crystal; case; method; remark; initial-state contribution to the O 1s binding energy shift from the average over O atoms in the defect-free film [eV]; initial-state ΔBE(O 1s) vs. the same atom without the defect [eV]
low-density amorphous structure of InGaZnO4 at 4.75 grams per cubic centimetre; "O atom (bonded to 3 Ga; 2.94 Å from the defect) at an O vacancy holding one H (charge +1; as H on metal; the missing O was bonded to 1 Ga and 2 Zn; nearest metals Ga at 1.8 Å, Zn at 2.1 Å, Zn at 2.8 Å, In at 3.1 Å and Ga at 3.7 Å)"; r2SCAN; "not checked against measurements; a learned potential made the glass; without the cell's charged background, about 0.2 eV higher per unit of positive charge; with the core hole its sign may differ"; 0.54; 0.21